The reaction O-H* + SiH3(NSi2H6) → O-SiH2(NSi2H6)* + H2 on a-SiO2 (4.1 OH/nm²) (1.45 nm² cell) was studied in r2SCAN+rVV10 (remark: one patch of a glass that a learned potential made; the slab has a lower form), where its H-H distance at the transition state (a bond that the reaction forms) equals 1.21 Å, its Si-O distance at the transition state (a bond that the reaction forms) equals 1.80 Å, its H-O distance at the transition state (a bond that the reaction forms) equals 1.12 Å, its O-H distance at the transition state (a bond that the reaction breaks, shorter of two) equals 1.07 Å, its O-H distance at the transition state (a bond that the reaction breaks, longer of two) equals 1.27 Å and its Si-H distance at the transition state (a bond that the reaction breaks) equals 1.69 Å.
BO* → B* + O* on Al-terminated θ-CuAl2(001) was studied in harmonic transition-state theory on r2SCAN+rVV10//rev-vdW-DF2 (remark: the same calculation in rev-vdW-DF2 missed its lab check on barriers), where its log10 of the forward rate constant in s⁻¹ (200 °C) equals 6.9, its log10 of the forward rate constant in s⁻¹ (300 °C) equals 7.9, its log10 of the forward rate constant in s⁻¹ (400 °C) equals 8.6 and its log10 of the backward rate constant in s⁻¹ (300 °C, per site at unit coverages) equals 1.6.
Aluminum-site chromium (CrAl) in Al7 N8 Sc1 (Cm) (an ordered alloy, on the 2a site with 4 N neighbours at a mean 1.91 Å) was studied in r2SCAN with HSE06 band edges (remark: the carriers may be the host's own; a charge may not be stable; this method missed its lab check), where its highest stable charge equals 3 e.
Within transition-state theory on HSE06-D3(BJ)//r2SCAN+rVV10, the reaction HfCl4 → HfCl3* + Cl* at a full inhibitor layer of butylphosphonic acid (bound by BuPO3H2 + OH* → PC4H10O3* + H2O; 3.3 per nm²) on amorphous HfO2 with 6.7 OH per nm² (1.19 nm² cell, gas at 10 Pa) (remark: not checked against measurements; a lower path may exist; from a constrained structure, not a true saddle; one patch of a glass that a learned potential made; the top may be a constrained point on the way into the layer; with estimated vibrations) is found to have a log10 of the rate constant of the reaction from the adsorbed state in s⁻¹ (250 °C) of 3.2.